Calculated properties

With linear response in r²SCAN, we obtain for the Ti-Tc compound Ti$_{2}$Tc$_{3}$ in I4/mmm an EPC constant λ of 0.20.

Calculations on the barium tin sulfide BaSn$_{3}$S$_{4}$ in Pm with HSE06 hybrid DFT yield a computed band gap E$_{g}$ of 1.27 eV.

Calculations on the (001) surface of CuGa2AsTe2 in I-4m2 with r²SCAN+rVV10 yield a γ$_{surf}$ of 0.54 J m-2.

Calculations on the manganese aluminum silicide MnAl$_{2}$Si in P2$_{1}$/c with r2SCAN meta-GGA yield a ρ$_{calc}$ of 3.84 g/cm³, a decomposition energy (negative if stable) of 88 meV/atom and an E$_{coh}$ of 3.93 eV/atom.